[HISS] KGaO₂ in Pna2₁, #33, keeping the KAlO₂ lattice: calculated electronic band gap = 6.24 eV
[optB88-vdW] Y₃Sc₂Ga₂N₇ in R3̄m, #166, keeping the Y₃Sc₂Al₂N₇ lattice: calculated electronic band gap = 0.51 eV
[DFT (r2SCAN)] RbCeS2 in R-3m, +2.4% uniaxial strain along [1-100]: calculated electronic band gap = 0.94 eV
[HSE03] YZnPtGe₂ in F222, #22: calculated electronic band gap = 0.00 eV
[AM05] CsLiBr₂ in P4/mmm, #123: calculated electronic band gap = 3.47 eV
[HSE06+D3(BJ)] Hf₂GeS₄Se₂ in Cm, #8, -0.5% strain applied along the [010] axis: calculated electronic band gap = 0.86 eV
[HISS] Y₄AgAl₃ in I4/mmm, #139: calculated electronic band gap = 0.00 eV
[hybrid DFT (HSE06)] Cu₃In₂Ge in P6/mmm, #191, keeping the Ni₃In₂Ge lattice: calculated electronic band gap = 0.00 eV
[OFR2] Ru₂Ga₃ in I4/mmm, #139, +1.5% strain applied along the [100] axis: calculated electronic band gap = 0.00 eV
[HSE12s] Hg₄Se₃Te in Amm2, #38: calculated electronic band gap = 0.00 eV
[DFT-PBEsol] SrGa₂S₂Se₂ in Cccm, #66: calculated electronic band gap = 2.11 eV
[DSH+SOC] YWN₃ in R3c, #161, at p = 2.5 GPa: calculated electronic band gap = 2.30 eV
[DSH] RaAsH in R3m, #160: calculated electronic band gap = 1.98 eV
[hybrid DFT (HSE06)] MgTiPt₆ in P4/mmm, #123: calculated electronic band gap = 0.00 eV
[DFT (LDA)] ScAlN2 in R-3m, -2.4% uniaxial strain along [11-20], other dimensions held: calculated electronic band gap = 0.55 eV
[DFT-PBEsol] InGaBi₂ in Pmm2, #25, keeping the InGaSb₂ lattice: calculated electronic band gap = 0.00 eV